Calculations on a (11-20)-oriented surface of trigonal LiCuClBr in P3m1 (film thickness 11.6 Å) with PBEsol yield an electron affinity of 3.13 eV. Calculations on trigonal Gd2O2Se in P-3m1 with r2SCAN yield a net magnetic moment of 2.80 μB per atom. Calculations on orthorhombic TaNbW6Si6Ge2 in Fmm2 with PBEsol yield a density of states within about 0.4 eV of the Fermi level of 0.595 states/eV per atom and an energy of mixing from TaW3Si3Ge and NbW3Si3Ge in the Pmm2 structure of -0.138 meV/atom. With PBE, we obtain for the (001) surface of MoSi2-type Au2Al in I4/mmm (4.4 Å film) (remark: doubtful: it includes the strain energy of another functional's geometry) a surface energy of 0.91 J/m². With PBE, we obtain for a (11-20)-oriented surface of rhombohedral NiPd in R-3m (film thickness 6.6 Å) a surface energy of 1.84 J/m². Calculations on the (11-20) surface of HfZr in P-6m2 (12.9 Å film) with SevenNet-0 (machine-learned potential) yield a surface energy of 1.68 J/m². Calculations on the S_Se⁰ defect in trigonal In2Ga2S3Se in P3m1 (in-plane strain: +1.5% biaxial, plane: (0001), cell size: 32 atoms, μi = μi(pure element)) with vdW-DF-cx (remark: doubtful: it includes the strain energy of another functional's geometry) yield a formation energy of -0.35 eV. With PBE+D3(BJ), we obtain for cubic Ga4AsP3 in P-43m a calculated band gap of 1.29 eV. In experiments on GaP0.75As0.25 (alloy, F-43m), the band gap is 2.12 eV (300 K, indirect, single-crystal epitaxial film, optical measurement). With LDA, we obtain for the (001) surface of GaAlS3 in C2/m (20.6 Å film) an ionization potential of 6.52 eV. With MACE-MPA-0+D3(BJ) (machine-learned potential), we obtain for trigonal MgZn5O6 in P31m a bulk modulus of 139 GPa. With HSE06, we obtain for the (100) surface of HfThSi2O8 in I-4m2 (6.9 Å film) a calculated smallest direct gap of 5.773 eV. With PET-OMat-S+D3(BJ) (machine-learned potential), we obtain for rhombohedral Cu3TaTeSe3 in R3m a volume of 22.3 Å³ per atom. Calculations on the (100) surface of TaNbC2 in C2/m (15.7 Å film) with PBEsol yield a mean distance to the nearest neighbour of 2.170 Å, a distance between the film's outermost nuclei of 14.18 Å and a shortest distance between two atoms of 2.065 Å. With PBE+D3(BJ), we obtain for orthorhombic Sn2S3Se in Pmc21 a lattice constant a of 3.712 Å, a lattice constant b of 6.419 Å, a lattice constant c of 11.74 Å, a density of 4.897 g/cm³, a mean distance to the nearest neighbour of 2.607 Å and a mean spacing of the layers of 5.873 Å. Calculations on monoclinic In3Ga3As2Sb4 in Cm with PBE yield a calculated band gap of 0.00 eV. With WC, we obtain for cubic Hf3ZrN4 in Pm-3m a density of states within about 0.4 eV of the Fermi level of 0.315 states/eV per atom.